Simulation summary

HSE06 + SOC gives the interface of MgZnO (12.5% Mg) with zinc oxide, pseudomorphic on GaN(10−10) a CBO (second layer relative to the first layer) of -0.166 eV, a calculated bandgap of the first layer of 2.74 eV and a calculated bandgap of the second layer of 2.47 eV.

HSE06 + SOC gives the interface of ZnSTe (62.5% Te) with magnesium selenide, pseudomorphic on InP(001) a CBO (second layer relative to the first layer) of 0.192 eV, a VBO (first layer relative to the second layer) of 1.48 eV, a calculated bandgap of the first layer of 1.85 eV and a calculated bandgap of the second layer of 3.52 eV.

a dielectric-dependent hybrid + SOC gives the interface of barium zirconate with Ba0.5Ca0.5Zr0.25Hf0.75O3, pseudomorphic on BaZrO3(001) (remark: this method failed a lab check: barrier for electrons) a CBO (second layer relative to the first layer) of 0.508 eV.

HSE06 + SOC gives the interface of aluminum antimonide with AlGaSb (56.25% Al), pseudomorphic on GaSb(001) a CBO (second layer relative to the first layer) of -0.0248 eV, a VBO (first layer relative to the second layer) of -0.199 eV, a calculated bandgap of the first layer of 1.46 eV and a calculated bandgap of the second layer of 1.23 eV.

a dielectric-dependent hybrid + SOC gives β-In0.25Ga1.75O3/β-In0.5Ga1.5O3 on β-Al0.75In0.5Ga0.75O3(001) a CBO (second layer relative to the first layer) of -0.124 eV, a calculated bandgap of the first layer of 4.74 eV and a calculated bandgap of the second layer of 4.56 eV.

HSE06 + SOC predicts that the interface of InGaP (81.25% In) with In0.6875Al0.3125As0.5P0.5, pseudomorphic on In0.625Al0.375As(001) has a CBO (second layer relative to the first layer) of 0.128 eV, a VBO (first layer relative to the second layer) of -0.0263 eV, a calculated bandgap of the first layer of 1.28 eV and a calculated bandgap of the second layer of 1.38 eV.

HSE06 + SOC gives In0.4375Ga0.5625As/In0.375Al0.5625Ga0.0625As on In0.25Al0.75As(001) a CBO (second layer relative to the first layer) of 0.571 eV, a VBO (first layer relative to the second layer) of 0.315 eV, a calculated bandgap of the first layer of 0.743 eV and a calculated bandgap of the second layer of 1.63 eV.

HSE06 + SOC gives Zn0.25Cd0.75Se/Hg0.125Mg0.875Se on Zn0.25Cd0.75Se(001) a CBO (second layer relative to the first layer) of 0.587 eV, a VBO (first layer relative to the second layer) of 0.497 eV, a calculated bandgap of the first layer of 1.54 eV and a calculated bandgap of the second layer of 2.62 eV.

HSE06 + SOC gives the interface of InAlN (12.5% In) with gallium nitride, pseudomorphic on GaN(0001) a CBO (second layer relative to the first layer) of -0.651 eV, a calculated bandgap of the first layer of 4.34 eV and a calculated bandgap of the second layer of 3.22 eV.

HSE06 + SOC predicts that Ge/Si0.0625Ge0.9375 on Si0.25Ge0.75(110) has a CBO (second layer relative to the first layer) of 0.0200 eV, a VBO (first layer relative to the second layer) of 0.0629 eV, a calculated bandgap of the first layer of 0.646 eV and a calculated bandgap of the second layer of 0.729 eV.

HSE06 + SOC gives the interface of gallium arsenide with In0.3125Al0.1875Ga0.5As, pseudomorphic on GaAs(001) a CBO (second layer relative to the first layer) of -0.0552 eV, a VBO (first layer relative to the second layer) of -0.0127 eV, a calculated bandgap of the first layer of 1.30 eV and a calculated bandgap of the second layer of 1.24 eV.

HSE06 + SOC gives Si0.625Ge0.375/Si0.90625Sn0.09375 on Si0.875Sn0.125(001) a CBO (second layer relative to the first layer) of -0.127 eV, a VBO (first layer relative to the second layer) of 0.0539 eV, a calculated bandgap of the first layer of 0.847 eV and a calculated bandgap of the second layer of 0.774 eV.

a dielectric-dependent hybrid + SOC gives the interface of strontium zirconate with lanthanum scandate, pseudomorphic on LaScO3(001) (remark: this method failed a lab check: barrier for electrons) a CBO (second layer relative to the first layer) of 0.803 eV.

HSE06 + SOC predicts that the interface of AlGaN (18.75% Al) with InAlN (12.5% In), pseudomorphic on Al0.1875Ga0.8125N(10−10) has a CBO (second layer relative to the first layer) of 0.316 eV, a calculated bandgap of the first layer of 3.62 eV and a calculated bandgap of the second layer of 4.25 eV.

HSE06 + SOC predicts that the interface of InGaAs (12.5% In) with In0.3125Al0.0625Ga0.625As0.75P0.25, pseudomorphic on GaAs(001) has a CBO (second layer relative to the first layer) of 0.0898 eV, a VBO (first layer relative to the second layer) of 0.0976 eV, a calculated bandgap of the first layer of 1.09 eV and a calculated bandgap of the second layer of 1.28 eV.

HSE06 + SOC gives Hg0.125Zn0.8125Mg0.0625Te/GaSb on GaSb(110) (remark: this method failed a lab check: barrier for electrons) a CBO (second layer relative to the first layer) of -0.378 eV.